Computed values

Q: What does optB86b-vdW give for the (100) surface plane of HgCd2Se2Te [Imm2] (film thickness 11.0 Å)?
A: The EA is 4.7 eV.

Q: What does r²SCAN give for Mn3CuO4 [Fmmm]?
A: The mass density is 5.375 g/cm^3, the avg. NN distance r_NN is 1.941 Å, the unit cell dimension a is 5.730 Å, the unit-cell edge length b is 6.099 Å, the c is 10.34 Å and the mean Cu–neighbor distance (4 nearest neighbors) is 2.086 Å.

Task: estimate the GGA-PBEsol result for Ag3Cu2 [P4/mmm].
Answer: average volume per atom 15 Å³/atom

Task: estimate the PET-OMat-S (machine-learned potential) result for the (110) surface plane of W2NbSi6 [I4/mmm] (film thickness 6.8 Å).
Answer: γ_surf 2.0 J/m²

Task: estimate the r2SCAN+SOC result for the (110) surface plane of Cu2Ag [I4/mmm] (film thickness 9.6 Å).
Answer: near-Fermi-level density of states (DOS, window half-width ≈ 0.2 eV) 0.239 states/eV per atom

Task: estimate the r²SCAN result for K4CuAgSb2 [C2/m].
Answer: E_form -0.5 eV atom⁻¹

Q: What does r2SCAN+SOC give for a neutral missing La atom (VLa) in Ga3Zn4PdLa2 [P-4m2] (periodic cell with 30 atoms)?
A: The near-Fermi-level density of states (DOS, window half-width ≈ 0.4 eV) is 0.399 states/eV per atom.

Task: estimate the PBEsol+DMFT result for the (11-20) surface of CaNbO3 [R3c] (5.6 Å film).
Answer: theoretical energy gap 0.0 eV